SevenNet-0 (machine-learned potential) run on Ta4CN [P31m], -0.5% biaxial strain in the (0001) plane finished: E_strain = 0.726 meV per atom, average in-plane stress (σ_xx + σ_yy)/2 (tensile > 0) = -1.664 GPa
GGA-PBEsol run on TiSnO4 [Pnc2], ε_[010] = -0.8%, uniaxial finished: E_strain = 0.346 meV per atom, uniaxial tensile stress (negative in compression) = -1.185 GPa
GGA-PBE run on Ti3VO8 [Cm], (001) biaxial strain, ε = -1.5% finished: volume per atom = 11.9 Å³ per atom
HSE06@PBE run on AsP, two-dimensional crystal finished: electron affinity (EA) = 3.64 eV